Calculated properties

According to r2SCAN+SOC, a neutral Ge vacancy (site 1 of 3) in Sn3Ge3Si8 (space group R3m) (42-atom cell, from the pure elements) (remark: doubtful: it includes the strain energy of another functional's geometry) has a ΔEf of 3.77 eV.

According to DFT-PBEsol, a neutral Ni vacancy (site 1 of 3) in Ca2Ni4CuGe3 (space group P-4m2) (30-atom cell, from the pure elements) has a ΔEf of 0.97 eV.

At the DFT-r2SCAN level, neutral interstitial F in TiPt3Se8 (space group P-3m1, no. 164) (36 atoms per supercell, pure elements as reference) (remark: doubtful: it includes the strain energy of another functional's geometry) shows a ΔEf of -1.83 eV.

According to DFT-PBEsol, a neutral C self-interstitial in Zr4AuSnC2 (space group P-6m2, no. 187) (32 atoms per supercell, pure elements as reference) has a ΔEf of 0.84 eV.

At the mBEEF level, a neutral vacancy on the N sublattice (site 3 of 3) in Nb5MoC3N3 (space group P3m1, no. 156) (48 atoms per supercell, pure elements as reference) (remark: doubtful: it includes the strain energy of another functional's geometry) shows a ΔEf of 2.29 eV.

At the DFT-PBEsol level, a neutral Al vacancy (site 3 of 4) in Ga4Al4AsSb7 (space group P1) (32-atom cell, from the pure elements) (remark: doubtful) shows a ΔEf of 2.14 eV.

At the PET-MAD-S 1.6 (machine-learned potential) level, neutral interstitial H in BaPt3Cu2 (space group P6/mmm, no. 191) (36 atoms per supercell, pure elements as reference) shows a ΔEf of 0.14 eV.

At the WC level, a neutral S interstitial in Hf2S3Se (space group Pm) (24-atom cell, from the pure elements) (remark: doubtful: it includes the strain energy of another functional's geometry) shows a ΔEf of 0.89 eV.

According to optB86b-vdW, neutral interstitial H in Hf2Zr2TaS10 (space group P-3m1, no. 164) (45 atoms per supercell, pure elements as reference) (remark: doubtful: it includes the strain energy of another functional's geometry) has a ΔEf of 0.84 eV.

At the DFT-HSE06 level, a neutral vacancy on the H sublattice (2-fold site) in Ba2CdH6 (space group I4/mmm, no. 139) (36 atoms per supercell, pure elements as reference) (remark: doubtful: it includes the strain energy of another functional's geometry) shows a ΔEf of 0.80 eV.

According to r2SCAN+rVV10, a neutral Ir vacancy in IrNiCu2Al4 (space group Cmm2) (32-atom cell, from the pure elements) has a ΔEf of 3.11 eV.

At the DFT-r2SCAN level, neutral antisite Al on the Y sublattice in YScAl2N4 (space group P2/m, no. 10) (32 atoms per supercell, pure elements as reference) shows a ΔEf of 0.77 eV.

According to DFT-HSE06, a neutral Al self-interstitial in CsAlC2O6 (space group R-3, no. 148) (40 atoms per supercell, pure elements as reference) has a ΔEf of 3.09 eV.

At the PBEsol+D3(BJ) level, a neutral Zn interstitial in Mg2CdZn5O8 (space group P3m1) (48-atom cell, from the pure elements) (remark: doubtful: it includes the strain energy of another functional's geometry) shows a ΔEf of 1.08 eV.

According to optB88-vdW, neutral interstitial N in TiCuAl4 (space group I4/mmm, no. 139) (24 atoms per supercell, pure elements as reference) (remark: doubtful: it includes the strain energy of another functional's geometry) has a ΔEf of -2.63 eV.

According to DFT-PBEsol, a neutral W-on-Nb antisite in NbWTi2C4 (space group R-3m) (32-atom cell, from the pure elements) has a ΔEf of 1.09 eV.

According to PET-OMat-S (machine-learned potential), a neutral Ni vacancy in TiCo2NiSi2 (space group P21/m) (24-atom cell, from the pure elements) has a ΔEf of 1.67 eV.

According to r2SCAN+SOC, a neutral Ge vacancy (next to 3 Si and 1 Sn) in GeSiCSn (space group Pm) (32-atom cell, from the pure elements) (remark: doubtful: it includes the strain energy of another functional's geometry) has a ΔEf of 1.85 eV.

At the MACE-MPA-0 (machine-learned potential) level, a neutral vacancy on the Ti sublattice in Ti3Cu2O (space group P4132, no. 213) (24 atoms per supercell, pure elements as reference) shows a ΔEf of 1.62 eV.

At the PET-MAD-S 1.6 (machine-learned potential) level, neutral interstitial N in Sc4AuSeS2 (space group P2/m, no. 10) (32 atoms per supercell, pure elements as reference) shows a ΔEf of 0.17 eV.

At the DFT-PBEsol level, a neutral vacancy on the Cu sublattice in CsCu4Se3 (space group P4/mmm, no. 123) (32 atoms per supercell, pure elements as reference) shows a ΔEf of 0.20 eV.

At the DFT-HSE06 level, a neutral Pb interstitial in Pb2Se5 (space group P1) (35-atom cell, Pb-rich) shows a ΔEf of -0.14 eV.

According to TM, a neutral vacancy on the Ni sublattice in Ti2RhNiSb2 (space group R3m, no. 160) (24 atoms per supercell, pure elements as reference) (remark: doubtful: it includes the strain energy of another functional's geometry) has a ΔEf of 1.06 eV.

At the DFT-PBEsol level, a neutral vacancy on the W sublattice in Ti2WIn (space group P4/mmm, no. 123) (32 atoms per supercell, pure elements as reference) shows a ΔEf of 2.25 eV.

At the MS-PBEl level, a neutral vacancy on the O sublattice in La3SeO3 (space group R-3, no. 148) (28 atoms per supercell, pure elements as reference) (remark: doubtful: it includes the strain energy of another functional's geometry) shows a ΔEf of 6.20 eV.

According to DFT-r2SCAN, neutral antisite As on the Al sublattice (site 1 of 3) in ordered Ga0.4Al0.6As0.8Sb0.2 (space group Imm2, no. 44) (30 atoms per supercell, pure elements as reference) has a ΔEf of 2.65 eV.

According to MACE-MPA-0 (machine-learned potential), a neutral vacancy on the Al sublattice (site 3 of 3) in Sr2MgAg3Al4 (space group P-4m2, no. 115) (30 atoms per supercell, pure elements as reference) has a ΔEf of 0.22 eV.

At the DFT (LDA) level, neutral antisite Ag on the Se sublattice in silver gallium diselenide (space group P-4m2, no. 115) (32 atoms per supercell, pure elements as reference) (remark: doubtful: it includes the strain energy of another functional's geometry) shows a ΔEf of 2.52 eV.

According to DFT-PBEsol, a neutral vacancy on the In sublattice (site 2 of 2) in ScIn2GaO6 (space group Cm, no. 8) (30 atoms per supercell, pure elements as reference) has a ΔEf of 8.23 eV.

At the MACE-MPA-0 (machine-learned potential) level, a neutral vacancy on the Ni sublattice (next to 4 Mn and 8 Ni) in CrMnNi6 (space group P4/mmm, no. 123) (32 atoms per supercell, pure elements as reference) shows a ΔEf of 1.68 eV.

At the r2SCAN+D3(BJ)-ATM level, a neutral vacancy on the Nb sublattice in TiNbO4 (space group Pmma, no. 51) (24 atoms per supercell, pure elements as reference) shows a ΔEf of 4.96 eV.

According to PET-OMat-S (machine-learned potential), a neutral In-on-Hf antisite in MgIn2HfO6 (space group R3) (40-atom cell, from the pure elements) has a ΔEf of 6.86 eV.